DFT results

wurtzite-phase Al₀.₆₇Sc₀.₃₃N(0001) layer between two tungsten (110) contacts held at the same potential, 8 cation planes thick, ordered alloy with zigzag chains of the rarer cation, bcc W strained to fit the film, abrupt single-domain model, with 1 N added for each outermost cation at its top interface, polarized away from the top interface
functional: r2SCAN+rVV10
remark: not checked against measurements; an electrode reconstructed
out-of-plane polarization in the film's middle as a share of the bulk's: 93 %

ordered Hf₀.₅Zr₀.₅O₂ in #7, defect pair of a silicon-on-hafnium substitution and a tantalum-on-hafnium substitution, polar orthorhombic phase, Hf and Zr in alternate (001) planes, charge 0, spin 1/2, about C1 symmetry, nucleus: O with 2 Zr at 2.08 to 2.13 Å and 1 Ta at 2.14 Å, 2.14 Å from the atom with the most spin
functional: HSE06 hybrid DFT
remark: this charge is never the stable one
principal ¹⁷O hyperfine value (smallest in size): 4.84 MHz
principal ¹⁷O hyperfine value (middle in size): 6.26 MHz
principal ¹⁷O hyperfine value (largest in size): -7.51 MHz
core-polarization part of the isotropic ¹⁷O hyperfine coupling: 1.79 MHz

GeS₂ in the amorphous state, reaction S-S + H2O → S-OH + H-S of one molecule with one S-S bond, chosen typical bond 2.06 Å, attacked S 1×S + 1×Ge, leaving S 1×S + 1×Ge at 102° to the bond
functional: PBE0-D3(BJ) on r2SCAN+rVV10 geometries
remark: a learned potential made the glass; the highest of 2 saddles
computed gap of the cell at Γ (at the transition state): 2.59 eV

aqueous [Fe(C8H4O4)(H2O)4]⁺, octahedral, sextet, ligand bound by 2 carboxyl O; ligand, in any protonation state: phthalate
functional: ωB97M-V/SMD//B3LYP-D4 with 12 explicit outer waters
total intrinsic atomic orbital charge on the outer waters: 0.52 e